At the hybrid DFT (HSE06) level, interstitial O near the interface of Si4O5N2 on Si(001) (2.7 Å into the amorphous Si4O5N2 from interface 1, bonded to 1 N + 1 Si at charge 0, bonded to 2 Si at charge -2) (remark: one site in one model; shallow levels aren't counted) shows an energetically favored charge state with EF at the VBM of silicon of 0.00 e and a most stable charge state for a Fermi level at the Si conduction-band edge of -2 e.

According to DFT (r2SCAN), interstitial H near the interface of Hf₀.₅Zr₀.₅O₂/SiO₂ on Si(001) (3.1 Å into the amorphous Hf0.5Zr0.5O2 from interface 2, the first interface of SiO2 with Hf0.5Zr0.5O2, bonded to 1 O at charge +1, bonded to 2 Hf + 1 Zr at charge -1) (remark: one site in one model; shallow levels aren't counted) has an energetically favored charge state with EF at the VBM of silicon of 1 e and a most stable charge state for a Fermi level at the Si conduction-band edge of -1 e.

According to hybrid DFT (HSE06), an interstitial H defect in the near-interface region of model 2 of the SiO₂/Si(001) stack (0.1 Å from interface 1 into the Si, q = +1: bonded to 2 Si, q = -1: bonded to 1 Si) (remark: one site in one model; shallow levels aren't counted; includes a wider rearrangement of the stack; its rebonding leaves an atom further out short of a bond; its depth differs with its charge) has an energetically favored charge state with EF at the VBM of silicon of 1 e and a most stable charge state for a Fermi level at the Si conduction-band edge of -1 e.

According to DFT (r2SCAN), H_i in the interfacial region of HfO₂ on Si(001) (a-HfO₂, 0.6 Å from interface 2 (bottom Si(001) face against HfO₂), 1 O neighbours for q = +1, 1 Si neighbours for q = -1) (remark: one site in one model; shallow levels aren't counted) has an energetically favored charge state with EF at the VBM of silicon of 1 e and a most stable charge state for a Fermi level at the Si conduction-band edge of -1 e.

According to TASK, interstitial H near the interface of Si2N2O on Si(001) (2.7 Å into the Si from interface 1, bonded to 1 N at charge +1, bonded to 1 Si at charge -1) (remark: one site in one model; shallow levels aren't counted; its depth differs with its charge) has an energetically favored charge state with EF at the VBM of silicon of 1 e and a most stable charge state for a Fermi level at the Si conduction-band edge of -1 e.